Calculated properties

B3LYP-D4/C-PCM with no outer waters gives [Ce(HO₂)₂(H₂O)₅]⁺ in aqueous solution (distorted tricapped trigonal prismatic, doublet, ligand bound by 2 O and 2 OH, protonated at coordinated O ×2; ligand, in any protonation state: peroxide) a minimum Ce–O_ligand bond length of 2.339 Å, a longest bond length from Ce to the ligand's O of 2.349 Å, a shortest bond length from Ce to the ligand's OH of 2.605 Å, a longest bond length from Ce to the ligand's OH of 2.610 Å, a shortest bond distance between cerium and an aqua ligand of 2.613 Å and a longest Ce–OH2 bond length of 2.699 Å.